| Compound | Case | Theory | Remark | Removal energy (at the easiest site found, with any ligands taken from the surface) [eV] |
|---|---|---|---|---|
| HCl-modified GaN(0001) (5.7 HCl adsorbed per nm², top Ga initially 75% OH-capped and 25% H$_{2}$O-capped) | removal of one surface atom as GaCl3(g), 1.05 nm^2 surface supercell | r²SCAN+rVV10 | not checked against measurements; a rebuilt layer, which a real surface needn't reach; an upper bound; the polar slab has an unscreened field; the starting surface has a lower form | 3.94 |
| diamond(100)-(2×1), with one H on each dimer atom, after replacing 15.8 H per nm² by F | removal of one surface atom as CF2(g), 1.01 nm^2 surface supercell | rev-vdW-DF2//r²SCAN+rVV10 | not checked against measurements; an upper bound; its electronic state is in doubt | 8.19 |
| bare buckled-dimer Ge(100), p(2×2) cell, following iodine adsorption to 12.5 × 10¹⁴ cm⁻² | removal of one surface atom as GeI(g), 1.28 nm^2 surface supercell | rev-vdW-DF2//r²SCAN+rVV10 | not checked against measurements; a lower structure may exist; a rebuilt layer, which a real surface needn't reach; an upper bound; may include the layer's own relaxation | 2.45 |
| initially bare rutile GeO2(110), after replacing 3.7 O per nm² by 2 Cl each | removal of one surface atom as GeCl4(g), 1.07 nm² cell | RPBE//r²SCAN+rVV10 | not checked against measurements; an upper bound; sensitive to the slab's thickness | -1.93 |